At the MACE-MPA-0 (machine-learned potential) level, UCo5Si3 (P4/mmm) (+2.25% biaxial strain in the (001) plane) shows an energy relative to the unstrained cell of 6.271 meV/atom and a mean in-plane stress, positive in tension of 3.524 GPa.
According to PBEsol, FeRhPdMn (I-4m2) (at 9 GPa) has a density of states within about 0.2 eV of the Fermi level of 0.778 states/eV per atom, a mean Fermi velocity of 3.002 10⁵ m/s and a largest spin moment on one atom of 3.100 μB.